* YRhPO [P4/nmm], (100) surface, t_film = 5.9 Å: MACE-MPA-0 (machine-learned potential) surface energy 1.1 J m-2
* CsCrSe₂ [R3̄m], (112̄0) surface, t_film = 3.9 Å: r2SCAN meta-GGA surface energy 0.2 J m-2
* C54 TiGe2 [Fddd], (001) surface, 8.7 Å film: DFT (PBEsol) surface energy 1.8 J m-2
* Au₂ZnAt₄ [I4̄2m], (101) surface, t_film = 11.4 Å: DFT (PBEsol) surface energy 0.1 J m-2
* Ba3Ti2O6 [I4/mmm], (101) surface, 3.9 Å film: HSE06 hybrid DFT (remark: doubtful: it includes the strain energy of another functional's geometry) surface energy 0.8 J m-2
* Rh₆NiAl₅ [Cmmm], (010) surface, t_film = 6.3 Å: DFT (PBEsol) surface energy 2.2 J m-2
* CeCrS3 [Pnma], (010) surface, 3.7 Å film: MS0 (remark: doubtful: it includes the strain energy of another functional's geometry) surface energy 0.6 J m-2
* SrMg₂As₂ [P3̄m1], (112̄0) surface, t_film = 4.4 Å: r2SCAN meta-GGA surface energy 0.8 J m-2
* FeSi-type PdGa, (001) surface, t_film = 9.8 Å: r²SCAN+D3(BJ)-ATM (remark: doubtful: it includes the strain energy of another functional's geometry) surface energy 1.4 J m-2
* Co₄Cu₃ [R3̄m], (112̄0) surface, t_film = 3.7 Å: MEAM (force field) surface energy 1.8 J m-2
* Sc₅PtAu₄ [P4/mmm], (110) surface, t_film = 4.7 Å: PET-OMat-S (machine-learned potential) surface energy 1.0 J m-2
* Rh₂AgGa₂ [P4/mbm], (100) surface, t_film = 14.2 Å: PET-MAD-S 1.6 (machine-learned potential) surface energy 1.9 J m-2
* Ti₂NbPd [P4/mmm], (110) surface, t_film = 11.2 Å: PET-OMat-S (machine-learned potential) surface energy 1.7 J m-2
* magnesium carbodiimide [P6₃/mmc], (112̄0) surface, t_film = 4.9 Å: r2SCAN meta-GGA surface energy 0.9 J m-2
* Ga₂PBi [I4̄2d], (110) surface, t_film = 6.2 Å: HSE06 hybrid DFT (remark: doubtful: it includes the strain energy of another functional's geometry) surface energy 0.6 J m-2
* NaLaSe2 [R-3m], (11-20) surface, 13.0 Å film: HSE06 hybrid DFT surface energy 0.7 J m-2